According to optB88-vdW//rev-vdW-DF2, CH2NH adsorbed on Si-terminated MnP-type RhSi(011) (axes b < a < c) (remark: the same calculation in rev-vdW-DF2 missed its lab check) has an adsorption energy E_ads (negative = bound) of -1.48 eV and a ΔE_f (vs. CH4(g), NH3(g), H2(g)) of 0.87 eV.
At the B2GP-PLYP-D3(BJ)//ωB97X-D3(BJ) level, gaseous ZnEtF (name: ethylfluorozinc) (remark: not checked against measurements; the ion is at best metastable; a dipole-bound anion wouldn't show in this basis) shows an adiabatic electron affinity (AEA) of -0.04 eV.
At the harmonic transition-state theory on optB88-vdW//rev-vdW-DF2 level, the surface reaction Rh(CH2CHCH2)3* + O* ⟶ Rh(CH2CHCH2)2(CH2CHCH)* + OH* on the Rh(111) slab (remark: the same calculation in rev-vdW-DF2 missed its lab check on barriers; a lower path, on which other bonds change too, may exist) shows a log10 of the forward reaction rate per site in s⁻¹ at unit coverages and 200 °C of 6.1, a log10 of the forward reaction rate per site in s⁻¹ at unit coverages and 300 °C of 7.3, a log10 of the forward reaction rate per site in s⁻¹ at unit coverages and 400 °C of 8.2 and a 300 °C reverse rate constant per site at unit coverages, log10(k/s⁻¹) of -9.9.
According to r2SCAN + T-matrix, an aluminum interstitial defect (Al_i) in diamond-cubic Ge (Fd-3m) (defect charge of +1) (remark: not checked against measurements) has a phonon-scattering resonance frequency f_res of 4.2 THz.
At the HSE06 on r2SCAN geometries level, an O atom (neighbours Ga at 1.85 Å (which has 4 O), Zn at 1.97 Å (3 O), Zn at 2.06 Å (3 O), Zn at 2.09 Å (5 O); 2.75 Å from the defect) at an O vacancy (charge 0; the missing O was bonded to 1 Ga and 2 Zn; nearest metals Ga at 1.5 Å, Zn at 1.6 Å, Zn at 2.0 Å, Ga at 3.1 Å and Zn at 3.6 Å) in amorphous Ga-Zn-O with Ga:Zn = 1:2 (remark: such values missed their lab check; a learned potential made the glass; the sign means little, as η is near 1) shows a ¹⁷O NMR quadrupolar coupling parameter C_Q of -2.76 MHz and a quadrupolar asymmetry of 1.
At the PBE0-D3(BJ) on r2SCAN+rVV10 geometries level, one HF molecule in OSG (SiCOH) with two methyl groups per three Si atoms (modeled as Si27C18O45H54) (single-cell bottleneck, center-to-nearest-atom distance 1.49 Å in the pristine glass, closest approach 1.56 Å between H and O) (remark: not checked against measurements; the glass is a bond-switching model; what the saddle joins is unconfirmed; a lower path may be missing; the top is approximate, as no saddle converged) shows a permeation barrier (highest point on the lowest-barrier path through the glass, relative to the free gas) of 0.02 eV and a diffusion energy barrier ΔE_diff (top of the easiest pathway through the glass, with the lowest-energy site as zero) of 0.48 eV.
According to r2SCAN+rVV10, a trimethylgallium molecule adsorbed on the bare (100) surface of MgO (molecular adsorbate, areal density 0.71 nm⁻²) has a shortest Ga(adsorbate)-O(surface) bond length of 2.04 Å and a largest adsorption-induced change in Ga-C bond length of 0.047 Å.
According to harmonic transition-state theory on r2SCAN+rVV10//rev-vdW-DF2, the reaction Ta((CH3)3CN)(N(CH3)2)3(NH2)* → Ta((CH3)3CN)(N(CH3)2)3(NH)* + H* on N-terminated ε-TaN(10-11) (remark: the same calculation in rev-vdW-DF2 missed its lab check on barriers) has a log10 of the forward rate constant in s⁻¹ at 200 °C of 6.3, a log10 of the forward rate constant in s⁻¹ at 300 °C of 7.5, a log10 of the forward rate constant in s⁻¹ at 400 °C of 8.4 and a 300 °C reverse rate constant per site at unit coverages, log10(k/s⁻¹) of -4.4.
According to DFT-r2SCAN, hexagonal SiC (P6_3mc) (4H, (10-11)[-12-10] shear, all other stress components relaxed) has a Cauchy shear stress at 1.4% shear strain of 2.89 GPa, a Cauchy shear stress at 3.5% shear strain of 7.19 GPa, a Cauchy shear stress at 7% shear strain of 14.1 GPa, a Cauchy shear stress at 10.5% shear strain of 20.6 GPa, a Cauchy shear stress at 14% shear strain of 26.4 GPa and a Cauchy shear stress at 17.5% shear strain of 31.5 GPa.
At the HSE06 ΔSCF on r2SCAN geometries level, an O atom (neighbours Zn at 1.94 Å (which has 4 O), Zn at 1.97 Å (4 O), Zn at 2.07 Å (4 O), In at 2.14 Å (6 O)) in amorphous In-Zn oxide (In:Zn = 1:2) (defect-free, quenched sample 2) (remark: not checked against measurements; a learned potential made the glass) shows a core-electron binding energy shift ΔCEBE of O 1s from the O mean in the defect-free film of 0.44 eV.
At the LAK on r2SCAN geometries level, Si3Ge (P-4m2) with Al on 1.04% of the Si sites (3.8×10²⁰ cm⁻³) (ordered alloy, periodic array of neutral dopants, site beside 2 Si and 2 Ge, at the undoped r2SCAN lattice, site symmetry mm2, no spin-orbit coupling) (remark: not checked against measurements; another form is close in energy, and other methods may prefer it) shows a number of mobile holes per impurity atom of 1.
According to collision-limit rate theory on PW6B95-D3(BJ)//ωB97X-D3(BJ), the homogeneous gas reaction in which TaF5 and Al(CH3)2Cl swap ligands to yield TaClF4 and Al(CH3)2F (remark: not checked against measurements; no saddle was found, and the real rate may be far lower; the pair may be trapped as a complex) has a log10 of an upper limit on the rate constant (cm³ molecule⁻¹ s⁻¹) at 100 °C in the high-pressure limit of -9.9, a log10 of an upper limit on the rate constant (cm³ molecule⁻¹ s⁻¹) at 200 °C in the high-pressure limit of -9.8, a log10 of an upper limit on the rate constant (cm³ molecule⁻¹ s⁻¹) at 300 °C in the high-pressure limit of -9.7 and a log10 of an upper limit on the rate constant (cm³ molecule⁻¹ s⁻¹) at 400 °C in the high-pressure limit of -9.7.